Computed values

r2SCAN gives Al3 Ni2 Ru1 Y3 [P-62m] (partner: Mg(0001)) a work of adhesion to Mg(0001) by r2SCAN of 1.79 J/m² and a wetting ratio with Mg(0001) by r2SCAN of 1.46.
r2SCAN gives Be2 Ni2 Ru1 Tm1 [Cmmm] (partner: Mg(0001)) a work of adhesion to Mg(0001) by r2SCAN of 2.94 J/m² and a wetting ratio with Mg(0001) by r2SCAN of 2.41.
r2SCAN predicts that D019 YAl3 [P63/mmc] has a work of adhesion to Mg(0001) by r2SCAN of 1.75 J/m², an energy of the interface with Mg(0001) by r2SCAN of 0.26 J/m² and a wetting ratio with Mg(0001) by r2SCAN of 1.43.
r2SCAN predicts that HoCoNi2Be2 [Cmmm] (partner: Mg(0001)) has a work of adhesion to Mg(0001) by r2SCAN of 2.21 J/m² and a wetting ratio with Mg(0001) by r2SCAN of 1.81.